Calculated properties

r2SCAN predicts that CaHfAs2 (R-3m) has a real dielectric function ε1(633 nm) of 4.9 and an imaginary part of the dielectric function at 633 nm of 17.
r2SCAN gives Ti3Ta2B6 (Cmmm) a real dielectric function ε1(633 nm) of 5.5 and an imaginary part of the dielectric function at 633 nm of 22.
r²SCAN+rVV10 gives rhombohedral Ba-Pt-Cu compound Ba8Pt3Cu (R-3m, rhombohedral) a real dielectric function ε1(633 nm) of -3.3 and an imaginary part of the dielectric function at 633 nm of 7.6.
r2SCAN gives tetragonal Mg-Ag-Au compound Mg2AgAu3 (P4/mmm, tetragonal) a real dielectric function ε1(633 nm) of -25 and an imaginary part of the dielectric function at 633 nm of 11.
r2SCAN gives La2Mg (I4/mmm) a real dielectric function ε1(633 nm) of -8.5 and an imaginary part of the dielectric function at 633 nm of 23.
r2SCAN predicts that tetragonal Ti-Ru-Sn compound Ti4Ru5Sn (P4/mmm, tetragonal) has a real dielectric function ε1(633 nm) of 22 and an imaginary part of the dielectric function at 633 nm of 34.
r2SCAN predicts that tetragonal Co-Zn compound CoZn (P4/mmm, tetragonal) has a real dielectric function ε1(633 nm) of -4.5 and an imaginary part of the dielectric function at 633 nm of 17.
r2SCAN predicts that orthorhombic Mo-Rh-Ir compound MoRhIr4 (Cmmm, orthorhombic) has a real dielectric function ε1(633 nm) of -17 and an imaginary part of the dielectric function at 633 nm of 47.
r2SCAN predicts that monoclinic Ca-Cu-Zn compound Ca3Cu4Zn2 (C2/m, monoclinic) has a real dielectric function ε1(633 nm) of -13 and an imaginary part of the dielectric function at 633 nm of 12.
r2SCAN gives tetragonal Ca-Mg-Au-Al compound Ca2MgAu4Al3 (P-4m2, tetragonal) a real dielectric function ε1(633 nm) of -15 and an imaginary part of the dielectric function at 633 nm of 13.
r2SCAN predicts that orthorhombic CuS (Cmcm, orthorhombic) has a real dielectric function ε1(633 nm) of 4.6 and an imaginary part of the dielectric function at 633 nm of 1.5.
r2SCAN predicts that tetragonal Ta-Cr-Mn compound Ta5CrMn4 (P4/mmm, tetragonal) has a real dielectric function ε1(633 nm) of 17 and an imaginary part of the dielectric function at 633 nm of 31.